amorphous InGaZnO4 (cooled at 270 K/ps), O atom (bonded to 2 Ga and 1 Zn; 3.63 Å from the defect) at an O vacancy holding one H (charge -1; as H on metal; the missing O was bonded to 2 In, 1 Ga and 1 Zn; nearest metals In at 1.9 Å, Ga at 1.9 Å, Zn at 2.0 Å, In at 2.7 Å and Ga at 3.6 Å) | LAK on r2SCAN geometries (remark: such values missed their lab check; a learned potential made the glass; it may ionize in a larger cell; metals trap two of the electrons, and in HSE06 such forms are almost never as stable as charge +1) | quadrupole coupling C_Q of ¹⁷O: 4.52 MHz